Relaxed structures from a DFT study of W on Si's site at the Si core of the basal 90° Shockley partial in SiC (P63mc)

They can include metastable forms and reference structures, such as a clean host or a free molecule. Learned potentials proposed many of the starting structures, and made any amorphous part.

The defect in the dipole's cell (C448Si447W, charge +3, net moment 1 μB), relaxed in r2SCAN:
896
Lattice="19.5527 -20.1928 -1.5565 17.7566 20.1928 1.5522 0 0 12.3107" pbc="T T T"
Si 8.974 -2.385 -0.185
C 8.89 -5.504 -0.063
C 17.58 -17.964 -0.012
Si 19.377 -17.339 -0.007
C 19.455 -15.448 -0.009
Si 15.942 -14.792 -0.01
Si 21.246 -14.823 -0.011
C 15.969 -12.905 -0.011
C 21.283 -12.92 -0.013
Si 14.206 -12.273 -0.011
Si 19.512 -12.287 -0.011
Si 24.853 -12.314 -0.02
C 14.203 -10.403 -0.012
C 19.52 -10.395 -0.011
C 24.865 -10.397 -0.014
Si 12.428 -9.789 -0.014
Si 17.74 -9.766 -0.011
Si 23.082 -9.761 -0.012
Si 28.436 -9.773 -0.015
C 12.411 -7.917 -0.019
C 17.719 -7.873 -0.01
C 23.075 -7.843 -0.01
C 28.446 -7.833 -0.009
Si 8.883 -7.352 -0.035
Si 14.169 -7.282 -0.012
Si 19.485 -7.243 -0.009
Si 24.853 -7.214 -0.008
Si 30.245 -7.225 -0.014
C 14.128 -5.406 -0.009
C 19.433 -5.351 -0.008
C 24.825 -5.283 -0.006
C 30.274 -5.298 -0.015
Si 10.644 -4.886 -0.019
Si 5.412 -4.811 -0.021
Si 15.87 -4.749 -0.007
Si 21.191 -4.709 -0.008
Si 26.612 -4.68 0.029
Si 32.104 -4.702 -0.008
C 10.652 -3.056 -0.009
C 5.493 -2.925 -0.019
C 15.771 -2.857 0.001
C 21.075 -2.81 -0.009
C 32.195 -2.792 -0.009
Si 13.983 -2.254 0.003
Si 3.794 -2.237 0.011
Si 19.248 -2.196 -0.005
Si 24.55 -2.098 0.009
Si 30.442 -2.113 -0.004
C 13.782 -0.366 0.027
C 19.048 -0.311 -0.002
C 36.011 -0.304 -0.002
C 26.52 -2.692 0.114
C 4.056 -0.345 0.072
Si 5.936 0.244 0.123
Si 11.988 0.229 0.071
Si 27.152 0.563 0.416
Si 9.405 0.204 1.201
C 8.073 -3.027 1.362
Si 25.044 0.539 1.418
C 8.967 2.096 1.413
C 20.233 -17.979 1.534
C 22.12 -15.465 1.53
C 16.806 -15.432 1.528
Si 23.922 -14.851 1.522
Si 18.588 -14.806 1.528
C 13.325 -12.884 1.528
C 18.623 -12.912 1.527
C 23.954 -12.938 1.521
Si 16.857 -12.28 1.527
Si 22.179 -12.296 1.526
C 11.548 -10.411 1.526
C 16.859 -10.398 1.527
C 22.191 -10.393 1.527
C 27.54 -10.408 1.522
Si 9.772 -9.805 1.524
Si 15.083 -9.775 1.527
Si 20.406 -9.763 1.528
Si 25.76 -9.762 1.525
C 9.764 -7.943 1.511
C 15.062 -7.894 1.526
C 20.39 -7.861 1.529
C 25.763 -7.831 1.528
Si 11.528 -7.324 1.526
Si 16.821 -7.257 1.529
Si 22.162 -7.23 1.53
Si 27.55 -7.205 1.534
C 6.258 -5.455 1.516
C 11.508 -5.464 1.529
C 16.77 -5.372 1.532
C 22.117 -5.33 1.53
C 27.56 -5.263 1.543
Si 8.031 -4.876 1.457
Si 13.239 -4.787 1.529
Si 18.52 -4.727 1.532
Si 23.882 -4.682 1.537
Si 29.397 -4.67 1.535
C 2.893 -2.87 1.542
C 13.165 -2.897 1.541
C 18.407 -2.833 1.535
C 23.763 -2.781 1.54
C 29.474 -2.764 1.534
Si 6.375 -2.357 1.526
Si 11.394 -2.31 1.526
Si 16.601 -2.216 1.542
Si 21.91 -2.172 1.536
Si 33.14 -2.177 1.537
C 21.683 -0.291 1.532
C 33.359 -0.283 1.508
Si 19.875 0.334 1.542
Si 35.173 0.341 1.53
Si 29.944 0.406 1.522
C 19.718 2.223 1.542
C 24.909 2.384 1.55
Si 5.185 2.797 1.544
Si 10.751 2.756 1.515
Si 16.147 2.823 1.546
Si 21.455 2.875 1.543
Si 31.867 2.901 1.544
C 5.249 4.699 1.536
C 10.687 4.66 1.531
C 16.065 4.713 1.543
C 21.392 4.753 1.546
C 31.921 4.779 1.544
Si 7.057 5.306 1.508
Si 12.468 5.314 1.539
Si 17.833 5.358 1.543
Si 28.427 5.463 1.548
C 7.077 7.23 1.527
C 12.444 7.226 1.541
C 17.797 7.252 1.543
C 23.117 7.285 1.548
C 28.425 7.321 1.543
Si 10.655 7.848 1.538
Si 16.012 7.869 1.543
Si 21.338 7.892 1.545
Si 26.65 7.92 1.548
C 10.66 9.771 1.542
C 16.008 9.764 1.544
C 21.329 9.767 1.543
C 26.643 9.776 1.538
Si 14.232 10.397 1.544
Si 19.558 10.397 1.544
Si 24.867 10.386 1.54
C 14.255 12.307 1.547
C 19.573 12.287 1.545
C 24.866 12.251 1.535
Si 16.046 12.926 1.547
Si 21.349 12.899 1.542
C 21.391 14.781 1.543
C 11.154 -0.421 1.592
C 1.346 -0.317 1.552
C 16.388 -0.331 1.559
Si 3.158 0.304 1.569
Si 14.563 0.285 1.583
C 3.354 2.195 1.552
C 14.379 2.178 1.55
C 30.086 2.287 1.558
Si 26.656 3.004 1.605
C 26.664 4.846 1.571
Si 23.139 5.413 1.553
C 16.101 14.823 1.551
Si 17.9 15.448 1.55
C 18.011 17.346 1.557
Si 16.268 17.993 1.555
Si 27.712 -2.081 1.662
C 28.168 -0.236 1.732
C 6.746 -0.522 1.758
C 8.277 -0.526 2.472
Si 8.808 -2.357 2.905
Si 8.882 -7.338 3.045
C 8.878 -5.479 3.02
Si 10.617 -4.831 3.049
Si 24.672 -2.118 3.046
C 30.808 -0.251 3.022
C 24.403 -0.24 3.003
Si 7.943 2.719 2.971
C 7.954 4.643 3.026
C 17.576 -17.964 3.067
Si 19.373 -17.338 3.07
C 19.453 -15.447 3.068
Si 15.952 -14.779 3.068
Si 21.244 -14.821 3.066
C 15.976 -12.898 3.068
C 21.282 -12.919 3.065
Si 14.209 -12.274 3.069
Si 19.511 -12.287 3.066
Si 24.855 -12.315 3.058
C 14.206 -10.405 3.067
C 19.519 -10.395 3.067
C 24.867 -10.398 3.063
Si 12.431 -9.793 3.064
Si 17.74 -9.767 3.067
Si 23.083 -9.76 3.066
Si 28.434 -9.768 3.064
C 12.417 -7.927 3.059
C 17.718 -7.874 3.068
C 23.076 -7.844 3.067
C 28.444 -7.829 3.073
Si 14.171 -7.283 3.063
Si 19.485 -7.244 3.068
Si 24.856 -7.207 3.068
Si 30.24 -7.216 3.076
C 14.131 -5.407 3.064
C 19.433 -5.352 3.07
C 24.832 -5.286 3.067
C 30.266 -5.291 3.085
Si 5.412 -4.817 3.065
Si 15.869 -4.747 3.07
Si 21.192 -4.711 3.071
Si 32.098 -4.705 3.076
Si 26.619 -4.632 3.076
C 5.498 -2.939 3.073
C 10.574 -2.937 3.056
C 15.766 -2.854 3.078
C 21.074 -2.816 3.073
C 32.191 -2.803 3.081
C 26.576 -2.689 3.073
Si 3.789 -2.247 3.081
Si 13.974 -2.248 3.085
Si 19.25 -2.199 3.075
Si 30.432 -2.119 3.082
C 13.696 -0.366 3.14
C 3.974 -0.349 3.111
C 19.043 -0.315 3.075
C 36.004 -0.303 3.077
Si 5.769 0.242 3.147
Si 0.513 0.324 3.095
Si 17.237 0.314 3.087
Si 22.534 0.368 3.052
Si 32.574 0.371 3.059
C 6.069 2.132 3.067
C 11.66 2.12 3.086
C 17.066 2.205 3.083
C 22.35 2.249 3.081
C 32.71 2.256 3.079
C 27.526 2.376 3.147
Si 2.492 2.833 3.094
Si 13.449 2.782 3.09
Si 18.816 2.848 3.08
Si 24.061 2.938 3.103
Si 34.493 2.876 3.078
Si 29.281 3.006 3.091
C 13.375 4.681 3.081
C 18.738 4.732 3.081
C 24.029 4.802 3.1
C 29.299 4.849 3.083
Si 9.759 5.277 3.065
Si 15.154 5.335 3.082
Si 20.494 5.379 3.083
Si 31.072 5.44 3.082
Si 25.778 5.451 3.107
C 9.758 7.208 3.075
C 15.122 7.239 3.082
C 20.462 7.264 3.083
C 25.769 7.311 3.09
Si 7.979 7.857 3.069
Si 13.333 7.857 3.082
Si 18.681 7.88 3.082
Si 23.992 7.909 3.086
Si 29.31 7.923 3.082
C 13.333 9.766 3.083
C 18.673 9.766 3.082
C 23.983 9.771 3.08
Si 11.557 10.41 3.082
Si 16.9 10.397 3.083
Si 22.211 10.393 3.081
C 11.573 12.34 3.087
C 16.921 12.297 3.085
C 22.218 12.271 3.08
Si 13.375 12.942 3.086
Si 18.704 12.917 3.085
Si 23.991 12.87 3.074
C 13.419 14.848 3.089
C 18.757 14.808 3.088
Si 20.544 15.427 3.085
Si 15.235 15.462 3.09
C 15.34 17.364 3.092
Si 18.918 17.979 3.096
Si 11.817 0.22 3.187
Si 27.867 0.58 3.439
Si 8.34 0.214 4.293
C 8.058 -3.006 4.496
Si 29.995 0.546 4.493
C 8.795 2.082 4.503
C 20.232 -17.977 4.608
Si 22.042 -17.357 4.611
C 22.119 -15.463 4.604
C 16.804 -15.434 4.607
Si 18.587 -14.807 4.608
Si 23.921 -14.849 4.597
C 13.322 -12.89 4.607
C 18.622 -12.913 4.606
C 23.953 -12.937 4.597
Si 16.857 -12.279 4.607
Si 22.178 -12.296 4.602
C 11.549 -10.411 4.604
C 16.859 -10.398 4.607
C 22.191 -10.393 4.604
C 27.539 -10.409 4.599
Si 9.772 -9.806 4.599
Si 15.083 -9.774 4.605
Si 20.407 -9.762 4.605
Si 25.76 -9.759 4.602
C 9.765 -7.945 4.584
C 15.061 -7.892 4.604
C 20.392 -7.859 4.607
C 25.761 -7.829 4.607
Si 11.527 -7.322 4.589
Si 16.82 -7.257 4.606
Si 22.166 -7.226 4.607
Si 27.544 -7.189 4.612
C 6.258 -5.462 4.597
C 11.506 -5.459 4.582
C 16.769 -5.372 4.609
C 22.125 -5.324 4.608
C 27.536 -5.244 4.623
Si 8.022 -4.867 4.556
Si 13.245 -4.798 4.603
Si 18.519 -4.728 4.609
Si 23.898 -4.673 4.606
Si 29.344 -4.617 4.61
C 2.896 -2.865 4.622
C 13.179 -2.918 4.613
C 18.406 -2.834 4.612
C 23.812 -2.766 4.598
C 29.342 -2.633 4.607
Si 11.412 -2.364 4.626
Si 6.378 -2.298 4.609
Si 16.602 -2.217 4.617
Si 21.939 -2.173 4.603
Si 33.143 -2.178 4.611
C 1.362 -0.317 4.642
C 16.401 -0.331 4.624
C 21.695 -0.293 4.583
C 33.362 -0.285 4.608
Si 14.589 0.287 4.64
Si 19.88 0.332 4.604
Si 35.171 0.341 4.618
Si 25.11 0.399 4.592
C 3.369 2.19 4.635
C 14.395 2.18 4.623
C 19.717 2.222 4.617
C 24.957 2.287 4.631
C 30.138 2.386 4.623
Si 10.682 2.684 4.599
Si 5.205 2.783 4.628
Si 16.155 2.826 4.621
Si 21.453 2.873 4.617
Si 31.898 2.943 4.62
C 10.654 4.62 4.61
C 5.256 4.688 4.616
C 16.07 4.715 4.62
C 21.391 4.753 4.621
C 26.662 4.834 4.648
C 31.939 4.807 4.62
Si 7.064 5.293 4.588
Si 12.45 5.294 4.616
Si 17.835 5.359 4.62
Si 23.135 5.422 4.627
Si 28.426 5.453 4.632
C 7.08 7.223 4.604
C 12.435 7.215 4.618
C 17.798 7.252 4.621
C 23.114 7.291 4.624
C 28.425 7.315 4.623
Si 10.653 7.85 4.615
Si 16.013 7.869 4.62
Si 21.337 7.894 4.622
Si 26.651 7.919 4.626
C 10.658 9.772 4.619
C 16.008 9.765 4.621
C 21.328 9.768 4.62
C 26.643 9.774 4.616
Si 14.232 10.4 4.621
Si 19.557 10.397 4.621
Si 24.868 10.388 4.617
C 14.254 12.309 4.624
C 19.573 12.287 4.623
C 24.867 12.255 4.612
Si 16.046 12.926 4.624
Si 21.349 12.899 4.62
C 16.101 14.824 4.627
C 21.391 14.779 4.622
Si 17.9 15.449 4.627
C 18.01 17.349 4.634
Si 16.265 17.993 4.633
Si 27.396 -2.067 4.671
C 6.594 -0.402 4.688
Si 3.185 0.3 4.668
Si 26.663 2.984 4.675
C 11.023 -0.534 4.836
C 26.898 -0.234 4.783
C 9.482 -0.554 5.513
Si 8.974 -2.385 5.97
C 17.581 -17.965 6.143
Si 19.377 -17.339 6.147
C 19.455 -15.448 6.146
Si 15.942 -14.792 6.145
Si 21.246 -14.822 6.145
C 15.969 -12.905 6.145
C 21.283 -12.92 6.142
Si 14.206 -12.273 6.144
Si 19.512 -12.287 6.144
Si 24.853 -12.313 6.135
C 14.203 -10.403 6.143
C 19.52 -10.395 6.144
C 24.865 -10.397 6.141
Si 12.428 -9.789 6.142
Si 17.741 -9.766 6.145
Si 23.082 -9.759 6.143
Si 28.435 -9.769 6.139
C 12.41 -7.917 6.136
C 17.719 -7.873 6.145
C 23.076 -7.844 6.146
C 28.444 -7.83 6.145
Si 8.883 -7.352 6.12
Si 14.169 -7.282 6.143
Si 19.486 -7.243 6.145
Si 24.855 -7.206 6.145
Si 30.24 -7.216 6.137
C 8.89 -5.504 6.092
C 14.128 -5.406 6.146
C 19.434 -5.351 6.147
C 30.265 -5.291 6.134
Si 10.644 -4.887 6.136
Si 5.412 -4.811 6.134
Si 15.87 -4.749 6.148
Si 21.193 -4.709 6.144
Si 32.093 -4.698 6.144
C 10.652 -3.056 6.146
C 5.493 -2.925 6.137
C 21.079 -2.812 6.14
C 32.173 -2.787 6.139
Si 19.252 -2.198 6.148
Si 30.397 -2.115 6.121
C 24.246 -0.258 6.104
C 30.648 -0.222 6.082
Si 22.482 0.362 6.129
Si 32.518 0.377 6.128
C 11.687 2.121 6.142
Si 7.954 2.723 6.09
C 7.957 4.646 6.125
Si 9.759 5.28 6.144
Si 7.978 7.858 6.146
C 24.83 -5.284 6.152
Si 26.616 -4.631 6.18
C 15.77 -2.858 6.155
C 26.569 -2.687 6.247
Si 13.983 -2.254 6.158
Si 3.794 -2.237 6.167
Si 24.636 -2.115 6.163
C 13.782 -0.366 6.182
C 4.056 -0.345 6.227
C 19.051 -0.313 6.152
C 36.012 -0.305 6.151
Si 11.987 0.229 6.226
Si 0.507 0.325 6.169
Si 17.23 0.313 6.165
C 6.099 2.141 6.184
C 17.064 2.204 6.162
C 22.343 2.249 6.152
C 32.7 2.256 6.157
C 27.514 2.356 6.226
Si 13.461 2.794 6.153
Si 18.816 2.845 6.158
Si 24.058 2.943 6.152
Si 34.489 2.873 6.159
Si 29.271 2.957 6.178
C 13.38 4.688 6.156
C 18.738 4.73 6.159
C 24.027 4.803 6.159
C 29.293 4.819 6.17
Si 15.157 5.338 6.157
Si 20.494 5.378 6.16
Si 25.779 5.449 6.181
Si 31.065 5.43 6.161
C 9.758 7.21 6.152
C 15.123 7.24 6.158
C 20.462 7.263 6.161
C 25.769 7.309 6.168
Si 13.334 7.856 6.156
Si 18.681 7.88 6.16
Si 23.992 7.908 6.163
Si 29.31 7.924 6.16
C 13.334 9.764 6.158
C 18.673 9.766 6.16
C 23.984 9.771 6.157
Si 11.558 10.408 6.159
Si 16.9 10.397 6.161
Si 22.211 10.392 6.159
C 11.577 12.33 6.163
C 16.921 12.297 6.162
C 22.218 12.27 6.158
Si 13.375 12.941 6.164
Si 18.704 12.917 6.162
Si 23.992 12.867 6.153
C 13.422 14.846 6.168
C 18.758 14.809 6.165
Si 20.545 15.43 6.164
Si 15.235 15.462 6.167
C 15.342 17.363 6.171
Si 18.921 17.98 6.176
Si 5.936 0.244 6.279
Si 27.172 0.553 6.51
Si 9.405 0.204 7.356
C 8.073 -3.027 7.518
Si 8.031 -4.876 7.612
Si 25.06 0.545 7.566
C 8.966 2.096 7.568
C 20.233 -17.979 7.689
C 22.12 -15.465 7.685
C 16.806 -15.433 7.683
Si 23.922 -14.851 7.677
Si 18.588 -14.806 7.683
C 13.324 -12.885 7.684
C 18.623 -12.912 7.682
C 23.954 -12.938 7.676
Si 16.857 -12.28 7.682
Si 22.179 -12.297 7.681
C 11.548 -10.412 7.682
C 16.859 -10.399 7.682
C 22.19 -10.393 7.682
C 27.54 -10.409 7.677
Si 9.772 -9.805 7.679
Si 15.083 -9.776 7.682
Si 20.406 -9.764 7.683
Si 25.76 -9.763 7.679
C 9.764 -7.943 7.667
C 15.062 -7.894 7.681
C 20.39 -7.862 7.685
C 25.763 -7.832 7.684
Si 11.528 -7.324 7.681
Si 16.821 -7.257 7.684
Si 22.162 -7.23 7.683
Si 27.55 -7.206 7.688
C 6.258 -5.455 7.671
C 11.508 -5.464 7.684
C 16.77 -5.372 7.687
C 22.116 -5.33 7.686
C 27.56 -5.265 7.7
Si 13.239 -4.787 7.684
Si 18.52 -4.727 7.686
Si 23.881 -4.683 7.681
Si 29.397 -4.67 7.686
C 2.893 -2.87 7.697
C 13.165 -2.897 7.697
C 18.407 -2.833 7.687
C 23.762 -2.782 7.681
C 29.473 -2.765 7.693
Si 6.375 -2.357 7.681
Si 11.394 -2.31 7.681
Si 16.6 -2.216 7.695
Si 21.912 -2.173 7.682
Si 33.141 -2.177 7.676
Si 27.703 -2.088 7.71
C 11.153 -0.421 7.747
C 1.347 -0.317 7.707
C 16.387 -0.331 7.713
C 21.689 -0.292 7.681
C 33.363 -0.283 7.66
Si 3.158 0.304 7.724
Si 14.563 0.285 7.738
Si 19.877 0.334 7.692
Si 35.175 0.34 7.683
Si 29.944 0.406 7.672
C 3.354 2.195 7.707
C 14.379 2.178 7.705
C 19.72 2.223 7.696
C 30.084 2.287 7.714
C 24.908 2.386 7.709
Si 5.185 2.797 7.7
Si 10.751 2.756 7.67
Si 16.147 2.823 7.7
Si 21.456 2.875 7.692
Si 31.866 2.901 7.7
C 5.249 4.699 7.691
C 10.687 4.66 7.686
C 16.065 4.713 7.697
C 21.393 4.753 7.7
C 26.664 4.844 7.731
C 31.921 4.779 7.699
Si 7.057 5.306 7.663
Si 12.468 5.314 7.694
Si 17.833 5.358 7.698
Si 23.139 5.413 7.704
Si 28.426 5.463 7.704
C 7.077 7.23 7.682
C 12.443 7.226 7.696
C 17.797 7.252 7.698
C 23.117 7.285 7.702
C 28.425 7.32 7.699
Si 10.655 7.849 7.693
Si 16.012 7.869 7.698
Si 21.338 7.892 7.699
Si 26.65 7.92 7.704
C 10.658 9.772 7.696
C 16.008 9.764 7.699
C 21.329 9.767 7.698
C 26.643 9.776 7.694
Si 14.232 10.397 7.699
Si 19.558 10.397 7.699
Si 24.867 10.386 7.695
C 14.255 12.307 7.701
C 19.573 12.287 7.7
C 24.866 12.251 7.69
Si 16.046 12.925 7.702
Si 21.35 12.899 7.698
C 16.101 14.822 7.704
C 21.392 14.781 7.699
Si 17.9 15.448 7.705
C 18.011 17.346 7.711
Si 16.268 17.993 7.707
Si 26.656 2.999 7.755
C 6.746 -0.522 7.914
C 28.155 -0.241 7.87
C 8.277 -0.526 8.627
Si 8.808 -2.357 9.061
Si 7.943 2.719 9.127
C 17.577 -17.964 9.222
Si 19.373 -17.338 9.225
C 19.453 -15.447 9.223
Si 15.952 -14.78 9.223
Si 21.244 -14.821 9.222
C 15.975 -12.899 9.223
C 21.282 -12.919 9.22
Si 14.208 -12.275 9.224
Si 19.511 -12.288 9.222
Si 24.855 -12.316 9.213
C 14.205 -10.406 9.222
C 19.519 -10.396 9.222
C 24.867 -10.398 9.219
Si 12.431 -9.793 9.22
Si 17.74 -9.767 9.222
Si 23.082 -9.762 9.22
Si 28.436 -9.773 9.218
C 12.417 -7.927 9.215
C 17.718 -7.875 9.223
C 23.075 -7.845 9.223
C 28.446 -7.834 9.227
Si 8.882 -7.338 9.201
Si 14.171 -7.283 9.218
Si 19.484 -7.244 9.223
Si 24.853 -7.217 9.221
Si 30.245 -7.225 9.228
C 8.878 -5.479 9.175
C 14.131 -5.407 9.219
C 19.431 -5.353 9.225
C 24.825 -5.289 9.224
C 30.276 -5.298 9.234
Si 5.412 -4.817 9.22
Si 10.617 -4.831 9.204
Si 15.869 -4.747 9.226
Si 21.188 -4.712 9.223
Si 26.61 -4.683 9.222
Si 32.11 -4.709 9.227
C 5.498 -2.939 9.228
C 10.574 -2.937 9.211
C 15.767 -2.854 9.232
C 21.069 -2.816 9.221
C 32.214 -2.81 9.229
C 26.521 -2.696 9.206
Si 3.789 -2.247 9.237
Si 13.974 -2.248 9.24
Si 19.245 -2.198 9.227
Si 24.597 -2.104 9.194
Si 30.477 -2.117 9.202
C 19.041 -0.314 9.226
C 30.816 -0.252 9.171
C 36.005 -0.303 9.232
C 24.396 -0.231 9.157
Si 0.513 0.323 9.25
Si 17.235 0.314 9.24
Si 22.516 0.375 9.202
Si 32.578 0.368 9.21
C 6.069 2.132 9.223
C 11.66 2.12 9.241
C 17.066 2.205 9.237
C 22.345 2.253 9.236
C 32.712 2.254 9.233
Si 2.492 2.832 9.249
Si 13.449 2.782 9.245
Si 18.815 2.849 9.233
Si 34.493 2.875 9.233
Si 29.284 3.003 9.249
C 7.954 4.643 9.181
C 13.375 4.681 9.236
C 18.738 4.732 9.236
C 29.297 4.846 9.239
Si 9.759 5.277 9.22
Si 15.154 5.335 9.237
Si 20.493 5.38 9.237
Si 31.072 5.439 9.238
C 9.758 7.208 9.23
C 15.122 7.239 9.237
C 20.462 7.264 9.238
C 25.769 7.311 9.246
Si 7.979 7.857 9.224
Si 13.333 7.857 9.237
Si 18.681 7.88 9.237
Si 23.991 7.909 9.241
Si 29.31 7.922 9.238
C 13.333 9.766 9.238
C 18.673 9.766 9.237
C 23.983 9.771 9.235
Si 11.557 10.41 9.235
Si 16.9 10.397 9.238
Si 22.211 10.393 9.236
C 11.573 12.339 9.238
C 16.921 12.297 9.24
C 22.218 12.271 9.236
Si 13.375 12.942 9.238
Si 18.703 12.917 9.24
Si 23.991 12.87 9.229
C 13.42 14.847 9.238
C 18.757 14.808 9.242
Si 20.544 15.427 9.24
Si 15.235 15.462 9.242
C 15.341 17.364 9.243
C 13.696 -0.366 9.295
C 3.973 -0.349 9.266
Si 5.768 0.242 9.302
Si 11.817 0.22 9.342
C 27.524 2.368 9.31
Si 24.053 2.948 9.251
C 24.026 4.807 9.254
Si 25.778 5.452 9.262
Si 18.919 17.979 9.251
Si 27.885 0.567 9.579
Si 8.34 0.214 10.448
Si 29.99 0.535 10.64
C 9.765 -7.945 10.739
Si 11.527 -7.322 10.745
C 11.507 -5.459 10.737
Si 8.022 -4.867 10.711
C 8.058 -3.006 10.651
C 21.681 -0.29 10.736
C 8.795 2.082 10.658
Si 7.064 5.292 10.743
C 20.231 -17.977 10.764
Si 22.042 -17.357 10.767
C 22.119 -15.463 10.759
C 16.805 -15.435 10.762
Si 18.587 -14.807 10.763
Si 23.921 -14.85 10.752
C 13.321 -12.891 10.763
C 18.622 -12.913 10.761
C 23.953 -12.937 10.752
Si 16.857 -12.28 10.762
Si 22.178 -12.297 10.758
C 11.549 -10.411 10.759
C 16.859 -10.398 10.762
C 22.19 -10.393 10.76
C 27.54 -10.41 10.755
Si 9.773 -9.806 10.754
Si 15.083 -9.774 10.76
Si 20.406 -9.763 10.761
Si 25.76 -9.764 10.758
C 15.061 -7.892 10.759
C 20.391 -7.86 10.762
C 25.762 -7.829 10.762
Si 16.82 -7.257 10.762
Si 22.163 -7.229 10.762
Si 27.55 -7.209 10.766
C 6.258 -5.461 10.753
C 16.769 -5.372 10.764
C 22.12 -5.326 10.763
C 27.546 -5.238 10.776
Si 13.246 -4.798 10.759
Si 18.519 -4.727 10.765
Si 23.886 -4.678 10.76
Si 29.381 -4.654 10.765
C 2.895 -2.865 10.777
C 13.18 -2.918 10.768
C 18.406 -2.833 10.768
C 23.782 -2.768 10.751
C 29.44 -2.665 10.762
Si 11.413 -2.364 10.781
Si 6.378 -2.298 10.764
Si 16.602 -2.217 10.772
Si 21.909 -2.17 10.756
Si 33.154 -2.177 10.766
W 27.44 -2.067 10.824
C 6.594 -0.402 10.844
C 1.361 -0.317 10.798
C 16.401 -0.331 10.779
C 33.365 -0.285 10.762
Si 3.185 0.3 10.824
Si 14.588 0.287 10.795
Si 19.87 0.335 10.757
Si 35.172 0.341 10.773
Si 25.04 0.439 10.753
C 3.368 2.19 10.791
C 14.395 2.18 10.778
C 19.713 2.223 10.772
C 24.941 2.305 10.788
C 30.139 2.379 10.777
Si 10.682 2.684 10.754
Si 5.205 2.783 10.783
Si 16.155 2.826 10.776
Si 21.447 2.877 10.773
Si 31.899 2.939 10.774
Si 26.659 2.981 10.833
C 10.654 4.62 10.765
C 5.256 4.688 10.771
C 16.07 4.715 10.775
C 21.389 4.755 10.776
C 26.66 4.83 10.804
C 31.938 4.804 10.775
Si 12.451 5.294 10.772
Si 17.835 5.359 10.775
Si 23.132 5.425 10.782
Si 28.425 5.452 10.788
C 7.08 7.222 10.759
C 12.436 7.215 10.773
C 17.799 7.252 10.776
C 23.113 7.293 10.78
C 28.424 7.313 10.779
Si 10.653 7.848 10.77
Si 16.013 7.869 10.775
Si 21.336 7.895 10.777
Si 26.65 7.919 10.782
C 10.659 9.771 10.774
C 16.008 9.765 10.776
C 21.327 9.769 10.776
C 26.643 9.774 10.771
Si 14.233 10.399 10.776
Si 19.557 10.398 10.777
Si 24.868 10.388 10.773
C 14.254 12.31 10.778
C 19.572 12.287 10.778
C 24.867 12.255 10.767
Si 16.046 12.926 10.779
Si 21.348 12.899 10.776
C 16.101 14.824 10.781
C 21.391 14.779 10.777
Si 17.9 15.449 10.782
C 18.011 17.349 10.788
Si 16.266 17.993 10.785
C 11.023 -0.534 10.991
C 26.82 -0.2 10.95
C 9.482 -0.554 11.668
C 30.654 -0.224 12.239
Si 7.954 2.723 12.246
C 24.215 -0.25 12.261
Si 0.507 0.326 12.325
Si 17.229 0.314 12.322
Si 22.454 0.367 12.288
Si 32.519 0.377 12.283
C 6.099 2.141 12.339
C 11.687 2.121 12.297
C 17.063 2.205 12.318
C 22.336 2.252 12.308
C 32.701 2.255 12.312
Si 13.461 2.794 12.308
Si 18.814 2.846 12.315
Si 34.49 2.872 12.314
Si 24.048 2.951 12.315
Si 29.275 2.952 12.332
C 7.958 4.646 12.281
C 13.38 4.688 12.311
C 18.737 4.731 12.315
C 24.023 4.808 12.316
C 29.292 4.816 12.324
Si 9.759 5.28 12.3
Si 15.157 5.338 12.312
Si 20.493 5.379 12.317
Si 31.065 5.428 12.316
Si 25.777 5.45 12.335
C 9.759 7.21 12.307
C 15.124 7.24 12.314
C 20.462 7.264 12.316
C 25.768 7.31 12.322
Si 7.979 7.856 12.302
Si 13.335 7.855 12.311
Si 18.68 7.88 12.316
Si 23.991 7.909 12.319
Si 29.31 7.923 12.315
C 13.335 9.763 12.313
C 18.672 9.766 12.316
C 23.983 9.771 12.313
Si 11.559 10.405 12.314
Si 16.9 10.397 12.316
Si 22.211 10.393 12.314
C 11.579 12.328 12.318
C 16.92 12.297 12.318
C 22.218 12.271 12.313
Si 13.378 12.939 12.319
Si 18.703 12.918 12.317
Si 23.992 12.867 12.308
C 13.426 14.844 12.323
C 18.757 14.809 12.32
Si 20.544 15.43 12.319
Si 15.239 15.461 12.322
C 15.348 17.362 12.326
Si 18.92 17.98 12.331
C 27.516 2.347 12.379
